DFT results

r2SCANh gives AgInTe2O8 (space group C2/m) (-1.5% equibiaxial strain in (001)) a calculated bandgap of 1.34 eV.
PET-OMat-S (machine-learned potential) gives ZnSiN2 (space group R-3m) (remark: without LO-TO splitting) a highest phonon wavenumber at q = 0 (without LO–TO splitting) of 709 cm⁻¹.
r2SCAN+D3(BJ)-ATM gives BaCu2BP (space group I4mm) a volume of 17.5 Å3/atom.
OFR2 predicts that ScCu2 (space group P6/mmm) (on the lattice of ScZn2) has an electronic DOS in a window of about ±0.2 eV centered on the Fermi energy of 0.722 states/eV per atom and a Fermi-surface average of vF of 4.370 10⁵ m/s.
PBEsol+D3 gives RbLiTeCl6 (space group P312) (remark: doubtful: it relaxed to a cell whose proportions differ from the given one's by over 8%) a B0 of 16 GPa.
PET-OMat-S (machine-learned potential) gives Au5Si (space group P-62m) (remark: without LO-TO splitting) a highest phonon wavenumber at q = 0 (without LO–TO splitting) of 123 cm⁻¹.
revTPSS predicts that PbGe3 (space group Cmcm) (remark: doubtful: it includes the strain energy of another functional's geometry) has a formation energy from the elements of 0.20 eV atom⁻¹.
PBEsol+DMFT predicts that HfTiN2 (space group Pmmn) has a calculated bandgap of 0.00 eV.
MACE-MPA-0 (machine-learned potential) predicts that Ni2As (space group Fm-3m) has a volume of 13.7 Å3/atom.
r²SCAN gives Ti3MoRh2 (space group P4/mmm) (on the lattice of Ti3MoCu2) a phonon-induced electrical resistivity parallel to the basal plane at 300 K of 19.84 μΩ-cm, a c-axis electron-phonon resistivity at 300 K of 33.70 μΩ-cm, an EPC constant λ of 0.423 and an electronic mean free path ℓ at 300 K of 6.101 nm.
MACE-MPA-0+D3(BJ) (machine-learned potential) predicts that CuAgS4O10 (space group P-1) (lattice parameters set to CuAgSe4O10 values) (remark: without LO-TO splitting) has a highest phonon wavenumber at q = 0 (without LO–TO splitting) of 938 cm⁻¹.
r2SCAN+rVV10+SOC gives Sc6CuAuIn4 (space group I4/mmm) a volume of 20.7 Å3/atom.
HSE predicts that ZrNbMoRu (space group F-43m) (remark: without LO-TO splitting) has a highest phonon wavenumber at q = 0 (without LO–TO splitting) of 229 cm⁻¹.
optB88-vdW gives MgCdSn2P4 (space group I-4) a formation energy from the elements of -0.23 eV atom⁻¹.
PET-MAD-S 1.6+D3(BJ) (machine-learned potential) predicts that NaSnAs (space group P63mc) has a G_VRH of 21.73 GPa, a VRH Young's modulus of 53.37 GPa, an elastic modulus C11 of 75.61 GPa, an elastic modulus C12 of 18.50 GPa, an elastic modulus C13 of 20.88 GPa and an elastic modulus C33 of 37.47 GPa.
HSE gives alpha-Ta2C an electronic DOS in a window of about ±0.4 eV centered on the Fermi energy of 0.202 states/eV per atom.
SevenNet-0 (machine-learned potential) gives TaCuPtPd (space group I-4m2) a G_VRH of 44.12 GPa, a VRH Young's modulus of 124.2 GPa, an elastic modulus C11 of 265.9 GPa, an elastic modulus C12 of 224.1 GPa, an elastic modulus C13 of 190.6 GPa and an elastic modulus C33 of 270.2 GPa.
GGA-PBEsol predicts that Na2HgSnS4 (space group I-4) has a calculated bandgap of 1.54 eV.
B3LYP gives MgCd2STe2 (space group Cm) a calculated Eg^dir of 2.201 eV.
GGA-PBEsol gives WCu4 (space group I4/m) a volume of 12.3 Å3/atom.
SCAN gives hexagonal WSi2 (space group P6222) (+1.6% uniaxial strain along [11-20]) an E(ε) − E(0) of 4.035 meV per atom and a uniaxial stress (tension positive) of 6.154 GPa.
LDA predicts that CuGe2As3 (space group Cc) (remark: doubtful: it includes the strain energy of another functional's geometry) has a formation energy from the elements of -0.01 eV atom⁻¹.
PET-OMAD-S (machine-learned potential) gives MgTl2Se4 (space group P-42m) a frequency of the lowest Γ-point optical mode (negative values denote imaginary frequencies) of 38.35 cm⁻¹, a directionally averaged lattice thermal conductivity κL at 300 K of 2.486 W m-1 K-1, a κ_lat ⊥ c at 300 K of 2.860 W m-1 K-1, a phonon thermal conductivity along the c-axis at 300 K of 1.736 W m-1 K-1 and a lattice thermal conductivity (κxx + κyy + κzz)/3 at 300 K with one isotope per element of 2.509 W m-1 K-1.
GGA-PBEsol predicts that CsKSb2SSe3 (space group P1) (-1.5% equibiaxial strain in (001)) (remark: without LO-TO splitting) has a highest phonon wavenumber at q = 0 (without LO–TO splitting) of 317 cm⁻¹.
GGA-PBEsol gives YRh2PtB (space group P4/mmm) (remark: doubtful) a ρ(300 K) of 14.0 μΩ-cm.
r²SCAN gives Rb2MgCdF6 (space group Fm-3m) (+0.75% equibiaxial strain in (001)) a total (electronic + ionic) dielectric constant of 7.2.
rMS-RPBEl predicts that ZrTiAs (space group I4/mmm) (at 10 gigapascals) has an electronic DOS in a window of about ±0.2 eV centered on the Fermi energy of 0.483 states/eV per atom.
GGA-PBEsol gives TaRh2Al3 (space group P4mm) a frequency of the lowest Γ-point optical mode (negative values denote imaginary frequencies) of 107.9 cm⁻¹, a phonon-induced electrical resistivity parallel to the basal plane at 300 K of 56.10 μΩ-cm, a c-axis electron-phonon resistivity at 300 K of 56.30 μΩ-cm, an EPC constant λ of 0.508 and an electronic mean free path ℓ at 300 K of 6.646 nm.
GGA-PBEsol predicts that Cs2Y2MgZnSe6 (space group Amm2) has a volume of 29.9 Å3/atom.
HSE predicts that Ga2InNAs2 (space group Cm) has a calculated bandgap of 0.00 eV.
HSE predicts that wolframite-type ScTaO4 (-0.75% equibiaxial strain in (010)) (remark: without LO-TO splitting) has a highest phonon wavenumber at q = 0 (without LO–TO splitting) of 848 cm⁻¹.
HSE gives Cs4Sn3PbSb4 (space group P3m1) (-1.6% equibiaxial strain in (10-10)) a calculated Eg^dir of 0.647 eV, an E(ε) − E(0) of 2.531 meV per atom and an average in-plane normal stress (+ tensile, − compressive) of -0.606 GPa.